Calculated properties

With PET-OMat-S (machine-learned potential), we obtain for BaPdBN (P4/nmm) (remark: without LO-TO splitting) a highest-frequency Γ mode without LO–TO splitting of 1291 cm⁻¹. Calculations on Zn8S3O2SeTe2 (Pmm2, no. 25) with SevenNet-l3i5 (machine-learned potential) (remark: without LO-TO splitting) yield a highest-frequency Γ mode without LO–TO splitting of 411 cm⁻¹. With DFT (PBEsol), we obtain for ZrPt2 (Immm, no. 71) (remark: without LO-TO splitting) a highest-frequency Γ mode without LO–TO splitting of 168 cm⁻¹. Calculations on BeZn4Se3Te2 (Imm2, no. 44) with SevenNet-l3i5 (machine-learned potential) (remark: without LO-TO splitting) yield a highest-frequency Γ mode without LO–TO splitting of 448 cm⁻¹. Calculations on Sr2Sc2O5 (P4/mmm, no. 123) with SevenNet-0 (machine-learned potential) (remark: without LO-TO splitting) yield a highest-frequency Γ mode without LO–TO splitting of 713 cm⁻¹. With DFT (PBEsol), we obtain for Fe2Pt3Co7 (C2/m, no. 12) (remark: without LO-TO splitting) a highest-frequency Γ mode without LO–TO splitting of 271 cm⁻¹. Calculations on perovskite KYbF3 with DFT (PBEsol) (remark: without LO-TO splitting) yield a highest-frequency Γ mode without LO–TO splitting of 413 cm⁻¹. Calculations on Cd2NF (Fd-3m, no. 227) with PET-MAD-S 1.6 (machine-learned potential) (remark: without LO-TO splitting) yield a highest-frequency Γ mode without LO–TO splitting of 553 cm⁻¹. Calculations on Rh4CoNiZn6 (I4/mmm, no. 139) with MACE-MPA-0 (machine-learned potential) (remark: without LO-TO splitting) yield a highest-frequency Γ mode without LO–TO splitting of 225 cm⁻¹. Calculations on Cs2CaCd2S4 (C2/m, no. 12) with HSE06 hybrid DFT (remark: without LO-TO splitting) yield a highest-frequency Γ mode without LO–TO splitting of 294 cm⁻¹. With PET-OMat-S (machine-learned potential), we obtain for Fe5Pb (P-3m1, no. 164) (remark: without LO-TO splitting) a highest-frequency Γ mode without LO–TO splitting of 244 cm⁻¹. With SevenNet-0+D3(BJ) (machine-learned potential), we obtain for C9Cl5N (P-1, no. 2) (remark: without LO-TO splitting) a highest-frequency Γ mode without LO–TO splitting of 2123 cm⁻¹.